DFT results

Task: estimate the BEEF-vdW result for TiAlO₃ in Pnma, orthorhombic.
Answer: reflectance at 589 nm 12.33 %, refractive index at 589 nm 2.067, extinction coefficient at 589 nm 0.157, refractive index at 193 nm 2.289 and extinction coefficient at 193 nm 1.433

Task: estimate the optB88-vdW result for InBiSSe2 in P3m1 (remark: doubtful: it includes the strain energy of another functional's geometry).
Answer: energy of formation -0.5 eV per atom

Task: estimate the rSCAN result for hexagonal BiSF in P6<sub>3</sub>mc, No. 186.
Answer: calculated band gap 2.0 eV

Q: What does HSE06 give for CsKCu2C4 in P4/mmm?
A: The volume is 27 Å³ per atom.

Q: What does M05 give for monoclinic SrWO<sub>4</sub> in P2/c, No. 13?
A: The calculated smallest direct gap is 6.029 eV.

Task: estimate the SevenNet-0 (machine-learned potential) result for Be2Zn3Se3Te2 in R3m.
Answer: volume 23 Å³ per atom

Task: estimate the r²SCAN result for monoclinic Cu<sub>2</sub>P<sub>2</sub>O<sub>7</sub> in P2<sub>1</sub>/c, No. 14.
Answer: net moment 0.2 μB per atom

Task: estimate the LDA result for rhombohedral TlAgMnSnCl<sub>6</sub> in R3, No. 146 (on the lattice of TlAgMnSnBr6).
Answer: net moment 0.5 μB per atom